Simulation summary

## isolated germanium adatom on an unsupported 2H-MoTe2 monolayer
HSE06 results
remark: the spin is unsure; may be a broken-symmetry spin state; such sites, shapes and spins missed their lab check
net spin moment (charge -1): 3 μB

## zircon-type HfO4Si, B-P pair (B_{Si}–P_{Si}), charge -1, spin 1/2, about C1 symmetry, nucleus: B with 4 O at 1.50 to 1.51 Å, part of the defect, 3.79 Å from the atom with the most spin
DD-PBE0 on HSE06 geometries results
remark: this charge is never the stable one
isotropic ¹¹B hyperfine coupling a: -0.05 MHz
axial ¹¹B hyperfine coupling b (A∥ = a + 2b): 0.30 MHz
quadrupole coupling eQVzz/h of ¹¹B: -0.25 MHz
net spin on the atom (in its Voronoi cell): 0.000 electrons

## indium gallium oxide (amorphous, 2 In per 1 Ga), O atom (bonded to 2 In and 1 Ga; 2.92 Å from the defect) at an O vacancy holding one H (charge +1; as H on metal; the missing O was bonded to 2 In and 2 Ga; nearest metals Ga at 1.8 Å, Ga at 2.6 Å, In at 2.7 Å, Ga at 3.5 Å and Ga at 3.5 Å)
r2SCAN results
remark: such values missed their lab check; a learned potential made the glass; includes a lasting rearrangement of the glass
quadrupole coupling C_Q of ¹⁷O: 5.43 MHz
field-gradient asymmetry η: 0.07

## the reaction Rh(EtCp)(CO)2(g) → Rh(s) + cyclo[C(CHCH3)CHCHCHCH](g) + 2 CO(g) + 1/2 H2(g)
r2SCAN+rVV10//rev-vdW-DF2 results
remark: this method missed its lab check, putting depositions too far uphill
electronic reaction energy: 2.80 eV
reaction free energy with each gas at 1 bar (200 °C): 0.80 eV
reaction free energy with each gas at 1 bar (300 °C): 0.44 eV
reaction free energy with each gas at 1 bar (400 °C): 0.08 eV

## gallium zinc oxide (amorphous, 1 Ga per 5 Zn), O atom (bonded to 2 Ga and 1 Zn at 1.79 to 2.12 Å), undefected host, quenched structure no. 5
r2SCAN results
remark: such values missed their lab check; a learned potential made the glass
quadrupole coupling C_Q of ¹⁷O: 5.21 MHz
field-gradient asymmetry η: 0.54

## AlMe2(OiPr) adsorbed on bare monoclinic HfO2(001), associative (non-dissociative) adsorption at 0.95 nm⁻²
r2SCAN+rVV10 results
remark: not checked against measurements; counts from the monomer, though the vapour can be largely dimers; the surface is metastable, as it has a lower form; at best metastable, as a reacted form is lower in r2SCAN+rVV10; a bond of the surface opens
adsorption energy (negative if bound): -4.21 eV

## GaAl7N8 (space group Cm), K on Ga's site, an ordered alloy
HSE06 results
distance from the K atom to its nearest neighbour, N (charge -1): 2.28 Å
displacement of the K atom from the lattice site (charge -1): 0.18 Å
distance from the K atom to its nearest neighbour, N (charge -2): 2.35 Å
displacement of the K atom from the lattice site (charge -2): 0.12 Å

## amorphous Ga-Zn oxide (Ga:Zn = 2:1), Ga atom (bonded to 4 O; 3.28 Å from the defect) at interstitial H (charge -1; as H on metal; nearest metals Ga at 1.6 Å, Ga at 3.3 Å, Ga at 3.4 Å, Ga at 3.5 Å and Ga at 3.5 Å)
r2SCAN results
remark: such values missed their lab check; a learned potential made the glass; usually not the lowest form at this charge
quadrupole coupling C_Q of ⁷¹Ga: 19.3 MHz
field-gradient asymmetry η: 0.50

## Si3N4 on the polar planes of Al0.25Ga0.75N, Ga atom (bonded to 3 N at 1.81 to 1.92 Å; 2.3 Å from the defect's centre; 1.5 Å into the Al0.25Ga0.75N from the interface at the N face (000-1) of Al0.25Ga0.75N) at an N vacancy (charge +3; 0.8 Å into the Al0.25Ga0.75N from the interface at the N face (000-1) of Al0.25Ga0.75N) in a stack
HSE06 results
remark: one small model of the interface
intrinsic-atomic-orbital (IAO) charge of Ga (ground state): 0.87 e

## the aqueous cleavage of the Si-Ge bond of Si(GeH3)(OH)2-GeH3 (a cluster model of SiGe) by HF, no further explicit waters, etchant at 1 mol/L, direct path with no adduct
r2SCAN-D4/SMD//B3LYP-D4 results
remark: this method missed its lab check
Gibbs energy of the reactant complex relative to the separated reactants (25 °C): 1.9 kJ/mol
Gibbs energy of the transition state relative to the separated reactants (Si-F forms, Si-Ge breaks and H transfer, 25 °C): 136.4 kJ/mol
Gibbs energy of the product complex relative to the separated reactants (25 °C): -119.8 kJ/mol

## hexagonal Si3Ti5 (space group P6_3/mcm), V_Si–Br complex, Br neighboring 9 Ti and 2 Si, vacancy creation included, reference states: Br2(g) for added Br, elemental silicon for removed Si
PBEsol on rescaled r2SCAN geometries results
remark: not checked against measurements
solution energy (without zero-point energy): 1.61 eV
solution energy (with zero-point energy from r2SCAN): 1.63 eV

## tetragonal IrO2 (space group P4_2/mnm), solute Hf atoms, element-rich limits at μi = μi(pure element) or where a vacancy formation energy reaches zero, other compounds neglected
optB86b-vdW on r2SCAN geometries results
remark: the same calculation in r2SCAN missed its lab check; this route is in doubt
equilibrium activation energy of diffusion by Ir vacancies, from its most stable site (Ir-rich): 7.58 eV
equilibrium activation energy of diffusion by Ir vacancies, from its most stable site (O-rich): 4.74 eV

## BN (space group F-43m), Zn on B's site, charge +1, spin 1, about C3v symmetry, nucleus: B with 4 N at 1.52 to 1.57 Å, 1.52 Å from the atom with the most spin, mean of 3 alike
HSE06 results
remark: in a test radical the isotropic part was over 25% off the all-electron value
principal ¹¹B hyperfine value (smallest in size): -5.69 MHz
principal ¹¹B hyperfine value (middle in size): -6.79 MHz
principal ¹¹B hyperfine value (largest in size): -7.76 MHz
core-polarization part of the isotropic ¹¹B hyperfine coupling: 0.49 MHz

## cubic AlRh (space group Pm-3m), Ag at the Rh position, element-rich limits at μi = μi(pure element) or where a vacancy formation energy reaches zero, other compounds neglected
r2SCAN results
remark: not checked against measurements
solution energy (Rh-rich, Ag from bulk Ag): 2.79 eV
solution energy (Al-rich, Ag from bulk Ag): 1.01 eV

## individual Zr atom on an uncovered AlN(10-10) substrate
r2SCAN+rVV10 results
remark: this method missed its lab check on barriers; assumes that the spin changes freely along the path
hopping diffusion barrier in the second easiest direction: 2.786 eV

## α-cristobalite SiO2(101) with 4.9 Cl per nm², recoil ejection of SiCl from the surface, kick along the outward normal to the group SiCl as a whole, which has 3 Si-O bonds to the surface and whose Si lies 1.88 Å below the highest atom, 1.63 nm² cell at 0 K, one trajectory after a recoil of 39.05 eV
r2SCAN molecular dynamics results
rise of the SiCl (at 4.97 fs): 0.53 Å
rise of the SiCl (at 10.02 fs): 1.04 Å
rise of the SiCl (at 15.19 fs): 1.51 Å
rise of the SiCl (at 21.38 fs): 2.04 Å
rise of the SiCl (at 27.75 fs): 2.56 Å
rise of the SiCl (at 33.41 fs): 3.00 Å